{"formula": "methyl-terminated amorphous SiO2 with residual OH (2.8 Si-CH3 and 1.4 OH per nm²), a model of SiOCH", "case": "(3-aminopropyl)triethoxysilane adsorbed, 10 Pa gas pressure, 1.45 nm² cell", "xc": "transition-state theory on rev-vdW-DF2//r2SCAN+rVV10", "remark": "not checked against measurements; one patch of a glass that a learned potential made; the slab may have a lower form", "log10 of the equilibrium fractional coverage by the intact molecule, ignoring reactions (250 °C)": -5.6}
{"formula": "pristine Mo(110)", "case": "bis(ethylcyclopentadienyl)ruthenium adsorbed on a full inhibitor layer of bis(dimethylamino)dimethylsilane (bound by SiMe2(NMe2)2 → SiC6H17N2* + ½ H2; 2.0 per nm²), 10 Pa gas pressure, 1.54 nm² cell", "xc": "transition-state theory on optB88-vdW//r2SCAN+rVV10", "remark": "not checked against measurements; with estimated vibrations", "log10 of the equilibrium fractional coverage by the intact molecule, ignoring reactions (250 °C)": -5.6}
{"formula": "amorphous Si3N4 with 4.3 NH2 and 4.3 NH per nm²", "case": "tricarbonyl(trimethylenemethane)ruthenium adsorbed on a full inhibitor layer of benzotriazole (bound by benzotriazole + NH2* → C6H4N3* + NH3; 3.4 per nm²), 1.16 nm² cell, gas at 10 Pa", "xc": "transition-state theory on ωB97M-V//r2SCAN+rVV10", "remark": "not checked against measurements; one patch of a glass that a learned potential made; the slab has a lower form; with estimated vibrations", "log10 of the equilibrium fractional coverage by the intact molecule, ignoring reactions (250 °C)": -7.9}
{"formula": "amorphous Al2O3 film surface with an areal OH density of 7.2/nm²", "case": "MoO2Cl2 adsorbed on a full inhibitor layer of isopropanol (bound by iPrOH + OH* → C3H7O* + H2O; 3.6 per nm²), less one molecule per cell,, 10 Pa gas pressure, 1.11 nm² cell", "xc": "transition-state theory on HSE06-D3(BJ)//r2SCAN+rVV10", "remark": "not checked against measurements; one patch of a glass that a learned potential made; the slab has a lower form; with estimated vibrations", "log10 of the equilibrium fractional coverage by the intact molecule, ignoring reactions (400 °C)": -3.9}
{"formula": "amorphous HfO2 film surface with an areal OH density of 6.7/nm²", "case": "MoCl5 adsorbed on a full inhibitor layer of 3-hexyne (bound by hexyne + H* → C6H11*; 2.5 per nm²), 10 Pa gas pressure, 1.19 nm² cell", "xc": "transition-state theory on HSE06-D3(BJ)//r2SCAN+rVV10", "remark": "not checked against measurements; one patch of a glass that a learned potential made; the adsorbed precursor is ionized, so this holds only at about one per cell; with estimated vibrations", "log10 of the equilibrium fractional coverage by the intact molecule, ignoring reactions (400 °C)": -3.0}
{"formula": "pristine (100) surface of TiN", "case": "bis(cyclopentadienyl)ruthenium adsorbed on a full inhibitor layer of trimethoxy(propyl)silane (bound by Si(nPr)(OMe)3 → SiC5H13O2* + CH3O*; 1.7 per nm²), 10 Pa gas pressure, 1.78 nm² cell", "xc": "transition-state theory on r2SCAN+rVV10", "remark": "not checked against measurements; with estimated vibrations", "log10 of the equilibrium fractional coverage by the intact molecule, ignoring reactions (250 °C)": -8.5}
{"formula": "hydroxylated (-111) surface of monoclinic ZrO2, with 4.5 bridging OH groups per nm²", "case": "tetrakis(dimethylamido)hafnium adsorbed on a full inhibitor layer of (dimethylamino)trimethylsilane (bound by SiMe3(NMe2) + H* → SiC3H9* + C2H7N; 3.0 per nm²), 10 Pa gas pressure, 1.33 nm² cell", "xc": "transition-state theory on ωB97M-V//r2SCAN+rVV10", "remark": "not checked against measurements; with estimated vibrations", "log10 of the equilibrium fractional coverage by the intact molecule, ignoring reactions (250 °C)": -8.6}
{"formula": "2×1-reconstructed Si(100) with both atoms of each dimer terminated by one H apiece", "case": "trichloro(cyclopentadienyl)hafnium adsorbed, 10 Pa gas pressure, 1.18 nm² cell", "xc": "transition-state theory on ωB97M-V//r2SCAN+rVV10", "remark": "not checked against measurements", "log10 of the equilibrium fractional coverage by the intact molecule, ignoring reactions (250 °C)": -8.5}